DFT results

non-crystalline InGaZnO$_{4}$, In atom (bonded to 4 O; 3.37 Å from the defect) at an O vacancy (charge +2; the missing O was bonded to 2 In and 1 Ga; nearest metals Ga at 2.1 Å, In at 2.5 Å, In at 2.5 Å, Ga at 2.6 Å and Ga at 3.3 Å) | HSE06 on r2SCAN geometries (remark: such values missed their lab check, which had only other elements; a learned potential made the glass; the sign means little, as η is near 1) | quadrupole coupling C_Q of ¹¹⁵In 189 MHz
amorphous In-Ga-Zn-O (In:Ga:Zn = 4:2:3), In atom (with a share of the trapped electrons; neighbours O at 2.17, 2.20, 2.26 and 2.28 Å; nearest metal In at 3.18 Å; 5.02 Å from the defect) at interstitial H (charge -1; as a hydroxyl; nearest metals Zn at 2.5 Å, In at 2.7 Å, In at 2.7 Å, In at 2.9 Å and Ga at 3.1 Å) | LAK on r2SCAN geometries (remark: such values missed their lab check, which had only other elements; a learned potential made the glass; it may ionize in a larger cell; metals trap two of the electrons, and in HSE06 such forms are almost never as stable as charge +1) | quadrupole coupling C_Q of ¹¹⁵In 223 MHz | field-gradient asymmetry η 0.34